Sn2MgO3 (space group Pmn21), +2% biaxial strain in the (001) plane | PET-OMAD-S (machine-learned potential) | total energy per atom referenced to zero strain: 2.768 meV/atom | avg. in-plane stress (+ = tension): 1.006 GPa
Y<sub>6</sub>ScInN<sub>8</sub> (space group P2/m), +0.8% strain applied along the [100] axis | DFT-r2SCAN | lattice constant a: 5.975 angstrom | b-axis length: 3.409 angstrom | cell parameter along the c axis: 11.22 angstrom | crystallographic density D<sub>x</sub>: 5.938 g/cc | nearest-neighbor distance averaged over all atoms: 2.393 angstrom | minimum first-shell distance around Sc: 2.332 angstrom
VCrGaC (space group P3m1), ordered P3m1 structure with 33% unlike-atom pairs | DFT-HSE06 (remark: doubtful: it includes the strain energy of another functional's geometry) | configurational energy (P63mc ordering taken as zero): 1.941 meV/atom
FePt<sub>3</sub>Pd<sub>12</sub> (space group P4/mmm) | MACE-MPA-0 (machine-learned potential) | G<sub>H</sub>: 61.50 GPa | Young's modulus E in the Hill approximation: 165.2 GPa | C<sub>11</sub>: 220.4 GPa | C<sub>12</sub>: 155.1 GPa | C<sub>13</sub>: 152.2 GPa | C<sub>33</sub>: 223.7 GPa